2H-ScCuO2 (P63/mmc), Fe substituting for Cu, 1 in 8 | PBEsol (remark: doubtful: the run may have ended in a false, metastable or unconverged electronic or spin state) | theoretical maximum gap around the Fermi energy 0.441 eV | theoretical gap between the highest occupied and lowest unoccupied levels 0.000 eV; vs measured: undoped ScCuO2 (phase not stated): band gap 3.5 eV
Sc5AgS8 (I-4m2), P substituting for S (next to 4 Sc), 1 in 16 | HSE06 | theoretical maximum gap around the Fermi energy 1.944 eV | theoretical gap between the highest occupied and lowest unoccupied levels 0.000 eV
MgCd4Zn3S8 (#8), neutral vacancy on the sulfur sublattice (site 5 of 8), supercell of 32 atoms | LDA | theoretical maximum gap around the Fermi energy 1.504 eV | theoretical gap between the highest occupied and lowest unoccupied levels 1.504 eV
chalcopyrite ZnSnP2 | HISS | theoretical maximum gap around the Fermi energy 2.233 eV | theoretical gap between the highest occupied and lowest unoccupied levels 2.233 eV; vs measured: band gap 1.66 eV (298 K, direct)